{"compound": "freestanding ZrO2 membrane with (001) faces and 4 cation layers, derived from the monoclinic P21/c polymorph", "system": "lattice relaxed parallel to the surface, original as-cut areas, both faces bare", "method": "LDA on r2SCAN+rVV10 geometries", "remark": "not checked against measurements; the film left that phase as it relaxed, and what it became depends on the search", "slab energy in excess of the bulk crystal divided by the total area of both surfaces [J m-2]": 1.187, "relative energy with the bulk monoclinic (P21/c) phase set to zero [meV per cation]": 497.3, "magnitude of the vacuum-level step across the film [eV]": 0.00}
{"compound": "polar o-phase (Pca21) HfO2 (101) film with 8 layers of metal ions and vacuum on both sides", "system": "polar axis c, with 1 × (3 O replaced by 2 N) on each face per 36 Å² cell, faces named by its polarization as cut", "method": "LDA on r2SCAN+rVV10 geometries", "remark": "not checked against measurements; the film left that phase as it relaxed, and what it became depends on the search", "slab excess energy over the bulk crystal and isolated NH3 and H2O at 0 K, divided by the combined area of both faces [J m-2]": 3.980, "total energy referenced to the monoclinic (P21/c) bulk crystal and isolated NH3 and H2O at T = 0 K [meV per cation]": 1178.7, "E_sub per 2 N replacing 3 O (bare film reference, NH3 source, H2O by-product, negative if favorable) [eV]": 4.029, "vacuum-level shift on going from the negatively to the positively polarised face [eV]": 0.01}
{"compound": "a free-standing (011) film of 8 cation layers cut from polar orthorhombic (Pca21) Hf0.5Zr0.5O2", "system": "polar axis c, Hf and Zr in alternate planes, with 1 × (3 O replaced by 2 N) on each face per 37 Å² cell", "method": "LDA on r2SCAN+rVV10 geometries", "remark": "not checked against measurements; includes the effect of the field from its faces' net charge", "slab excess energy over the bulk crystal and isolated NH3 and H2O at 0 K, divided by the combined area of both faces [J m-2]": 3.662, "total energy referenced to the monoclinic (P21/c) bulk crystal and isolated NH3 and H2O at T = 0 K [meV per cation]": 1114.2}
{"compound": "a free-standing (10-11) film of 2 cation layers cut from hexagonal (P-3m1) La2O3", "system": "indexed on a 3.9 × 3.9 × 6.1 Å cell, bare", "method": "PBEsol on r2SCAN+rVV10 geometries", "remark": "not checked against measurements; the film left that phase as it relaxed, and what it became depends on the search", "slab energy in excess of the bulk crystal divided by the total area of both surfaces [J m-2]": 0.690, "energy relative to the bulk hexagonal (P-3m1) phase [meV per cation]": 588.8, "magnitude of the vacuum-level step across the film [eV]": 0.00}
{"compound": "free-standing wz-GaN(0001) (bulk space group P6_3mc, thickness of 5 cation layers)", "system": "uncovered surfaces", "method": "r2SCAN+rVV10", "remark": "not checked against measurements; unsure, as the film's gap is nearly or fully closed in r2SCAN+rVV10; includes the effect of the field from its faces' net charge; it may have no barrier to the lower form; only metastable", "slab energy in excess of the bulk crystal divided by the total area of both surfaces [J m-2]": 3.451, "energy relative to bulk wurtzite (P63mc) [meV per cation]": 756.7, "ΔE above the lowest-energy configuration found for the same film [meV per cation]": 50}